Relaxed structures from a DFT study of Ga on Hf's site near the interface of amorphous HfO2 on amorphous InGaZn4O7

They can include metastable forms and reference structures, such as a clean host or a free molecule. Learned potentials proposed many of the starting structures, and made any amorphous part.

A periodic cell (Ga23Hf79In22O314Zn88, charge +2, net moment 1 μB), relaxed in HSE06:
526
Lattice="11 11 0 -11 11 0 0 0 26.5684" pbc="T T T"
O 4.409 8.629 0.046
O -6.627 8.605 0.126
O -0.041 7.119 0.516
O -0.067 18.11 0.542
O 2.978 6.478 0.573
O 2.936 17.464 0.635
O -1.287 9.5 0.84
In 1.464 2.532 0.86
O -4.247 8.969 0.919
O 6.787 8.978 0.869
In 1.494 13.507 0.852
O -1.279 20.498 0.882
Zn -3.661 7.109 1.102
Zn 0.159 10.785 1.058
Zn -3.669 18.106 1.099
Zn 0.162 21.799 1.053
O -4.838 5.557 1.308
Zn 2.87 8.385 1.326
O -4.83 16.543 1.305
O 1.321 4.508 1.448
Zn -8.152 8.368 1.431
Zn -5.104 12.789 1.429
Zn 5.894 12.811 1.434
O -9.146 9.968 1.497
O 1.876 9.975 1.452
O -5.856 10.979 1.523
O 5.174 10.989 1.476
O 1.265 15.463 1.466
In -3.023 10.503 1.555
In 7.992 10.517 1.552
Zn 4.404 6.01 1.909
O -0.134 1.597 2.017
O -0.122 12.578 2.016
Zn 4.411 17.034 1.962
Zn -0.819 7.908 2.165
Zn -7.696 11.072 2.18
Zn 3.334 11.064 2.153
Zn -0.832 18.918 2.183
O -3.175 12.426 2.269
O 7.817 12.438 2.265
Zn -5.475 9.149 2.511
Zn 5.553 9.189 2.452
O -8.384 12.88 2.481
O 2.639 12.865 2.473
O -5.615 14.236 2.583
O 5.414 14.23 2.621
O -2.105 4.13 2.679
Zn -4.084 4.387 2.697
O -2.11 15.111 2.681
Zn -4.089 15.364 2.693
Ga -1.704 2.368 2.754
O -2.56 7.244 2.772
O 4.249 7.838 2.766
Ga -1.692 13.353 2.753
O -2.577 18.233 2.774
O -6.788 7.813 2.869
Zn 1.477 5.19 3.21
Zn 1.468 16.172 3.207
O 3.459 5.47 3.603
O -3.954 9.955 3.569
O 7.052 9.961 3.556
O 3.447 16.421 3.6
Zn 0.978 1.858 3.732
O 0.115 6.514 3.658
Zn 0.992 12.842 3.719
In -7.269 14.226 3.737
In 3.737 14.218 3.74
O 0.104 17.504 3.659
O -0.72 9.172 3.907
O -0.757 20.164 3.931
O -7.033 10.585 4.031
O 4 10.556 3.997
In -1.956 5.702 4.122
In -1.957 16.688 4.114
O 1.727 3.552 4.429
Zn 8.196 8.638 4.381
Zn -2.786 8.659 4.401
Zn -5.231 11.205 4.412
Zn 5.786 11.229 4.403
O 1.727 14.526 4.429
O -1.052 1.881 4.491
Ga 3.706 7.148 4.461
O -1.037 12.874 4.492
O -3.908 4.881 4.622
O 2.216 8.344 4.614
O -3.913 15.874 4.614
Ga 3.606 18.049 4.593
O 2.172 19.351 4.593
Zn -0.864 10.939 4.711
Zn 10.116 10.943 4.716
Ga 0.418 7.951 4.776
Ga 0.389 18.944 4.781
O -5.995 13.082 5.044
O -9.741 11.307 5.107
O 1.294 11.31 5.103
O 5.005 13.075 5.051
Ga -8.285 10.028 5.181
Ga 2.753 10.042 5.182
Zn -4.645 14.369 5.49
Zn 6.353 14.374 5.491
O 5.067 7.425 5.644
O -2.728 7.193 5.663
O -5.969 7.39 5.699
O -2.724 18.183 5.661
Zn 1.013 4.653 5.933
O -0.98 4.947 5.862
Zn 1.045 15.669 5.907
O -0.958 15.948 5.853
Zn -1.452 3.05 6.093
Zn -4.484 6.157 6.064
O -2.101 10.443 6.111
O 8.9 10.459 6.137
Zn -1.436 14.049 6.09
Zn -4.486 17.15 6.056
O 2.367 17.076 6.245
O 2.267 6.026 6.422
O -5.009 10.84 6.4
O 6.02 10.873 6.39
O 0.054 7.945 6.571
O 0.074 18.928 6.588
Ga 1.175 1.32 6.676
Zn 5.365 9.005 6.738
Ga 1.198 12.344 6.661
O -3.24 13.422 6.739
Zn -5.687 8.96 6.81
Zn -6.341 12.306 6.772
Zn 4.674 12.322 6.792
O 7.76 13.435 6.764
O 0.433 2.956 6.938
O -7.744 9.494 6.901
O 3.347 9.572 6.891
Ga -3.334 11.507 6.944
O 0.456 13.982 6.93
O -5.631 15.538 6.899
O 5.375 15.52 6.898
Ga 7.68 11.529 6.974
In -1.542 6.559 7.314
Zn -0.84 9.575 7.349
In -1.533 17.545 7.305
Zn -0.848 20.554 7.344
O -8.153 12.119 7.426
O 2.857 12.166 7.439
Zn 3.69 5.27 7.483
Zn 3.722 16.324 7.457
Zn 2.005 18.66 7.548
Zn 1.898 7.559 7.633
O 0.165 11.26 7.736
O 0.143 0.239 7.753
O -3.352 5.532 8.008
O -3.337 16.499 7.987
O 6.341 8.335 8.34
O -4.705 8.337 8.398
In -4.4 14.642 8.409
In 6.606 14.677 8.428
Ga -8.352 10.442 8.498
Ga 2.676 10.452 8.481
O -5.756 13.024 8.505
O 5.253 13.051 8.528
Zn 0.638 3.89 8.719
O -0.298 5.598 8.739
O -1.619 8.401 8.745
Zn 0.645 14.896 8.719
O -0.326 16.58 8.746
O -1.648 19.393 8.747
O -3.295 11.259 8.751
O 7.678 11.267 8.786
O 3.514 17.881 8.771
O 2.604 4.125 8.928
O 3.509 6.874 8.888
O 1.502 9.05 8.873
O 2.604 15.159 8.931
O 1.484 20.046 8.909
Zn -7.686 13.337 9.215
Zn 3.32 13.363 9.211
Zn 4.631 8.354 9.414
Ga 0.235 0.91 9.471
Ga 0.287 11.92 9.458
In -4.255 6.504 9.602
Zn -6.427 8.32 9.619
O -6.818 10.245 9.632
O 4.218 10.248 9.618
Zn -5.262 11.523 9.608
Zn 5.751 11.554 9.626
In -4.246 17.442 9.572
O -0.308 2.588 9.826
In -3.306 9.354 9.811
In 7.676 9.355 9.815
O -8.966 11.767 9.847
O -0.283 13.587 9.822
O 2.079 11.751 9.856
O -5.626 15.892 10.042
O 5.374 15.943 10.065
In -0.134 19.927 10.237
In -0.088 8.932 10.259
In 3.326 5.478 10.445
O -0.841 10.888 10.412
O 10.094 10.87 10.415
Zn -2.721 12.342 10.435
O -3.615 14.11 10.399
O 7.377 14.128 10.435
In 3.322 16.557 10.419
Ga -0.711 5.939 10.47
Zn 8.251 12.348 10.502
Ga -0.745 16.918 10.473
O 6.094 7.971 10.819
O -2.558 6.137 10.87
O -4.818 8.064 10.9
O -2.59 17.102 10.899
O -6.944 13.092 11.048
O 0.529 7.147 11.091
O -4.086 11.007 11.088
O 6.883 10.999 11.142
O 4.063 13.12 11.061
O 0.434 18.162 11.115
Zn -5.424 14.315 11.329
Zn 5.565 14.375 11.343
O -2.026 8.897 11.484
In -7.687 11.018 11.534
O -2.115 19.875 11.516
Zn -2.569 4.301 11.633
O -7.299 7.307 11.62
In 3.386 10.977 11.553
Zn -2.572 15.246 11.638
O -0.57 4.581 11.726
O -0.556 15.555 11.723
Zn -0.214 2.658 11.768
Zn -0.245 13.612 11.776
O 1.661 9.838 12.009
O -9.447 9.919 12.014
O 2.309 4.598 12.09
O 3.726 6.884 12.104
O 2.421 15.711 12.143
Zn 1.993 19.047 12.114
Zn 2.068 7.973 12.17
Zn -1.524 10.623 12.266
Zn 9.455 10.589 12.29
O -1.912 12.595 12.325
O 9.136 12.579 12.348
Zn 2.732 13.707 12.367
Zn -2.725 7.427 12.505
Ga 5.211 7.929 12.467
Zn -8.242 13.702 12.477
Zn -2.714 18.361 12.548
Ga -5.853 8.033 12.555
O 4.736 9.678 12.616
O -6.278 9.843 12.652
Zn -4.571 10.803 12.935
O 1.008 1.934 13.04
Zn 6.383 10.784 13.007
O 1.049 12.84 12.956
Zn 0.631 16.436 13.044
Zn 0.611 5.469 13.072
O -5.912 14.964 13.14
O 5.173 14.999 13.191
O -4.485 7.061 13.37
Zn 3.514 5.188 13.543
O 6.478 7.014 13.466
O 3.879 11.908 13.46
O -7.378 12.035 13.454
O -2.801 4.143 13.579
O -2.844 15.084 13.563
Zn 1.085 10.832 13.714
Zn -9.94 10.867 13.745
O 1.445 18.122 13.727
O 1.421 7.165 13.804
O -4.46 12.614 13.787
Zn 3.487 15.957 13.804
Zn -4.505 5.148 13.916
O -1.503 6.718 13.88
O -0.776 9.976 13.927
O 6.674 12.62 13.882
Ga -2.729 13.254 13.899
Ga 8.377 13.315 13.892
O -1.514 17.688 13.929
Zn -4.566 16.002 14.001
O -0.855 20.94 13.982
Zn -0.26 8.109 14.343
O -3.806 9.598 14.285
Zn -0.22 19.067 14.324
O 7.099 9.563 14.402
O 2.942 14.111 14.387
O -6.494 8.136 14.633
Zn -6.943 10.274 14.597
Hf -6.217 13.212 14.648
O -0.067 15.268 14.601
O 2.913 3.261 14.685
O 0.015 4.439 14.671
Zn 4.132 10.301 14.666
Hf 4.871 13.268 14.65
O -8.791 9.694 14.908
Hf 0.946 2.652 15.026
O 4.537 8.338 14.975
O 2.246 9.752 14.995
Hf 1.097 13.656 14.979
O -1.356 2.064 15.232
O -1.677 12.546 15.229
Hf -1.744 5.279 15.289
Hf -1.754 16.201 15.306
O 3.249 5.829 15.355
Hf -2.231 10.321 15.415
Hf 2.601 18.683 15.399
Hf 2.584 7.751 15.466
Hf 6.456 7.767 15.526
Hf -4.47 7.898 15.476
Hf 8.74 10.111 15.504
O 3.044 16.712 15.515
O -3.787 5.947 15.563
O -10.044 11.771 15.601
O 0.938 11.819 15.576
O -3.809 16.847 15.612
O -6.249 11.671 15.996
O 4.872 11.792 16.043
O -5.806 14.75 15.97
O 5.042 14.794 16.05
O -2.53 8.362 16.121
O 0.652 18.891 16.131
O 0.644 8.004 16.177
O -2.842 14.731 16.249
O -2.638 19.291 16.249
O -2.881 3.911 16.398
O -3.492 11.476 16.521
O 7.793 11.596 16.48
O -0.786 10.004 16.742
Hf 3.338 4.409 16.777
O 1.797 14.275 16.792
O -0.744 20.899 16.779
O 1.717 3.21 16.872
Hf -9.672 10.206 16.884
Hf 1.269 10.258 16.882
O -5.632 6.579 17.026
O -5.157 9.112 16.977
O -1.257 6.039 17.068
O 5.405 6.741 17.105
O 6.081 9.512 17.135
O -1.245 16.96 17.07
Hf -2.11 2.217 17.185
O -8.064 8.728 17.157
Hf 3.336 15.586 17.211
Hf -4.484 4.839 17.341
O 2.883 8.67 17.342
Hf -2.306 13.053 17.287
Hf -4.414 15.707 17.404
Hf -0.893 7.983 17.515
Hf -0.781 18.885 17.573
Hf -5.162 11.08 17.651
Hf 6.07 11.682 17.694
O -0.702 3.536 18.044
O 2.758 5.938 18.108
O 5.213 9.545 18.107
O -9.085 11.632 18.107
O 1.926 11.677 18.051
O -0.767 14.478 18.065
Hf -6.518 7.943 18.197
O 7.07 13.473 18.202
O -0.827 12.031 18.321
O -0.894 1.028 18.36
Hf 4.056 7.44 18.4
O -3.76 13.948 18.39
O -6.241 15.271 18.351
O 2.986 17.219 18.377
Hf 0.902 13.278 18.499
O 4.885 15.186 18.525
Hf 0.887 2.233 18.575
O -3.358 5.796 18.742
O 0.388 9.293 18.712
O 0.543 20.182 18.675
O -3.327 16.832 18.769
O -2.271 8.669 18.909
O -6.256 9.891 18.975
O -3.449 11.393 18.968
O -2.159 19.597 18.961
Hf -1.463 5.126 19.144
O 7.403 11.098 19.135
O 0.145 6.635 19.17
O -5.931 12.498 19.161
O 2.323 14.8 19.171
Hf -1.432 16.064 19.18
O 0.168 17.611 19.157
O 4.956 12.337 19.324
O 2.209 3.673 19.365
Hf -1.625 10.599 19.575
Hf 9.302 10.568 19.594
O 5.586 7.374 19.801
O -5.372 7.447 19.856
Hf -6.831 14.254 20.023
Hf 1.696 5.546 20.054
Hf 1.81 16.663 20.082
O -2.367 3.529 20.218
Hf 4.15 14.224 20.164
Hf -3.352 18.601 20.233
O 2.839 7.513 20.29
Hf -3.343 7.715 20.32
Hf 1.251 8.935 20.428
Hf 7.188 12.931 20.394
Hf -3.762 13.018 20.384
O -2.318 14.613 20.441
O 2.58 10.412 20.498
Hf -6.63 11.025 20.549
O 0.723 12.996 20.511
Hf 1.151 19.888 20.5
O 0.556 1.987 20.572
O -8.588 10.404 20.616
O -0.038 15.632 20.741
O 2.723 18.558 20.657
O -0.137 4.646 20.762
Ga 4.4 11.138 20.793
O -2.059 6.386 20.938
O -1.977 12.115 20.879
O 8.939 12.069 20.896
O -2.019 17.367 20.927
O -0.04 10.405 21.039
O -0.154 21.369 21.046
O 3.531 5.012 21.115
O 5.902 14.432 21.089
O -5.122 14.466 21.06
O -7.645 12.718 21.181
O 3.493 15.919 21.218
O -2.587 9.516 21.259
O 8.334 9.479 21.297
O -4.828 11.514 21.402
O 3.433 12.689 21.365
O 6.126 11.592 21.537
Hf -1.071 2.742 21.585
Hf 4.707 7.4 21.648
O 4.811 9.476 21.643
Hf -0.889 13.721 21.556
Hf -6.316 7.441 21.696
O -6.322 9.488 21.908
Hf 1.67 11.746 21.879
Hf -9.415 11.813 21.877
O -0.001 8.034 22.014
O 6.707 7.914 22.111
O -0.057 18.975 22.057
O 1.4 5.985 22.231
O -4.299 8.057 22.171
O 1.365 16.924 22.318
Hf -0.807 5.911 22.468
Hf -0.814 16.873 22.467
O -5.238 5.926 22.601
Hf 6.652 9.982 22.622
O 7.866 13.6 22.61
O 5.635 5.878 22.659
O -3.289 13.48 22.664
Hf -1.128 9.903 22.798
Hf -4.465 10.086 22.774
O 1.754 9.729 22.937
O -0.137 12.134 22.944
O 1.642 14.212 22.933
Hf -1.106 20.876 22.857
O -0.168 1.169 22.978
O 1.732 3.253 22.954
O -9.423 9.716 22.979
Hf -4.499 15.079 22.959
Hf 6.501 15.103 22.965
Hf 2.955 4.688 23.072
O -0.71 3.967 23.193
O -0.77 14.929 23.194
Hf 2.861 15.64 23.159
O 3.517 7.39 23.285
O -2.744 5.497 23.446
O -2.783 16.503 23.399
O 3.544 18.282 23.36
Hf 1.487 7.731 23.474
O 8.272 10.912 23.514
Hf 1.504 18.685 23.479
O -2.734 10.883 23.563
O -6.405 14.482 23.623
O 4.578 14.528 23.635
O -2.154 8.273 23.759
O -8.631 11.998 23.793
O 2.359 12.015 23.828
O -2.201 19.309 23.799
Hf -3.892 7.106 24.09
Hf -3.897 18.083 24.101
O -5.299 11.575 24.215
O 5.71 11.674 24.296
O -0.071 6.708 24.449
O 6.033 8.922 24.407
Hf 0.514 2.495 24.505
O -4.969 8.896 24.515
Hf 0.498 13.445 24.517
O -0.09 17.726 24.467
O -0.158 9.623 24.646
Hf -3.284 12.514 24.645
Hf 7.737 12.503 24.635
O -0.23 20.674 24.747
O 2.438 5.72 24.766
O 2.395 16.711 24.838
Zn -1.888 4.152 24.882
Hf -6.966 12.903 24.87
Hf 4.07 12.909 24.872
O 7.14 14.565 24.932
Zn -1.89 15.137 24.904
Hf -9.179 10.44 24.991
Hf 1.862 10.441 25.002
O -3.823 14.595 24.955
O -1.483 2.135 25.098
O -1.488 13.076 25.095
O -5.413 6.126 25.226
O 5.593 6.135 25.244
O 2.131 8.418 25.285
O 2.14 19.429 25.269
Hf 3.909 7.186 25.392
Hf -7.112 7.157 25.464
O 2.383 2.929 25.604
Hf -1.152 8.113 25.622
O 2.357 13.949 25.58
O -0.026 4.127 25.735
O -0.059 15.112 25.724
Hf -1.171 19.107 25.651
O -7.356 11.037 25.763
O 3.661 11.047 25.77
O -2.816 7.032 25.898
O -2.82 17.99 25.898
O 0.807 0.896 26.041
Hf 5.571 10.209 26.022
O 0.809 11.872 26.043
Hf -5.473 10.182 26.084
O -3.748 11.381 26.302
O 7.322 11.373 26.28
Zn -5.089 15.41 26.256
Zn 5.894 15.422 26.25
Hf 1.104 5.65 26.367
O -5.875 13.602 26.363
O 5.067 13.649 26.412
Hf 1.061 16.627 26.409
